HISS gives an interstitial N atom in monoclinic hafnium oxide (total spin moment of 0 μB in the -1 charge state and 1 μB in the -2 charge state) (remark: one charge is never the lowest (negative U); this method missed its lab check) a (-1/-2) double acceptor level above the valence band of 5.10 eV and a (-1/-2) double acceptor level below the conduction band of 1.48 eV.
LC-ωPBE-D3(BJ)/SMD//B3LYP-D4 predicts that the wet-etch step in which liquid water breaks the Si-C bond of Si(OH)F2-CH2SiH3 (cluster model for SiC or SiCO) (microsolvated by 3 additional waters, in pure water, associative channel, not the lowest located) (remark: this method missed its lab check) has a ΔG‡(25 °C, largest rise from reactants or any earlier minimum) of 160.6 kJ/mol.
transition-state theory on HSE06-D3(BJ)//r²SCAN+rVV10 predicts that the reaction O-H* + HfCl4 → O-HfCl3* + HCl at a full inhibitor layer of 2,2,6,6-tetramethyl-3,5-heptanedione (enol) (bound by Hthd + OH* → C11H19O2* + H2O; 1.4 per nm²), less one molecule per cell, on amorphous SiO2 with 4.1 OH per nm² (1.45 nm² cell, gas at 10 Pa) (remark: not checked against measurements; one patch of a glass that a learned potential made; the slab has a lower form; with estimated vibrations) has an Arrhenius activation energy referenced to the adsorbed state at 250 °C of 0.51 eV, a log10 of the first-order rate constant for reaction of the adsorbed species, in s⁻¹, at 250 °C of 8.2, a log10 of the rate constant of the reverse reaction in s⁻¹ at 250 °C of 12.3, an Arrhenius desorption energy E_des of the gaseous product, T = 250 °C of 0.28 eV, a log10 of the rate coefficient for desorption of the gaseous product in s⁻¹ at 250 °C of 12.9 and a log10 of the reactive sticking coefficient at 250 °C of 0.0.
HSE06 on r²SCAN+rVV10 geometries predicts that rock salt ZnO with Sc on 4.17% of the cation sites and compensating vacancies on 2.08% of the cation sites (stress-free, one quasi-random Zn45Sc2O48 cell) (remark: not checked against measurements) has a VBO vs. wurtzite phase, anion-site alignment of -0.05 eV and a conduction band minimum relative to that of the wurtzite phase, anion-aligned of 0.30 eV.
B2GP-PLYP-D3(BJ)//ωB97X-D3(BJ) gives gaseous As(CF3) (name: (trifluoromethyl)arsenic) (remark: the singlet is spin-contaminated, so the true gap is probably about twice this) a singlet–triplet electronic energy gap (ES − ET) of 0.36 eV.
PBEsol on HSE06 geometries gives interstitial H (charge +1; 5.4 Å into the Al0.25Ga0.75N from the interface at the Ga face (0001) of GaN; nearest its centre are H at 0.0 Å, N at 1.0 Å and Ga at 1.9 Å) in a stack of pseudomorphic Al0.25Ga0.75N on GaN(0001) (remark: atoms' shifts narrowly missed their lab check; one small model of the interface; the alloy is an ordered stand-in) an initial-state N 1s binding energy shift due to the defect, for a single atom 3.2 Å from the defect centre of 0.31 eV, a defect-induced initial-state N 1s binding-energy shift averaged over 5 atoms 3.3 Å from the defect center of 0.31 eV and a defect-induced initial-state Ga 2p binding-energy shift averaged over 2 atoms 3.4 Å from the defect center of 0.34 eV.
optB88-vdW//rev-vdW-DF2 predicts that the splitting of surface-bound HF into adsorbed fluorine and hydrogen atoms on Rh(211) (remark: not checked against measurements) has a ΔrE for separately adsorbed species of -0.65 eV.
r²SCAN+rVV10 gives a monoclinic (P21/c) ZrO2 supercell with 6.25 Sr atoms per 100 cation sites and 3.12 compensating vacancies per 100 O sites, with the dopants filling consecutive cation planes stacked along [001] of the polar phase (no external stress, supercell composition Zr30Sr2O62) an average Bader charge of Sr of 1.57 e, an average Bader charge of Zr of 2.68 e and an average Bader charge of O of -1.35 e.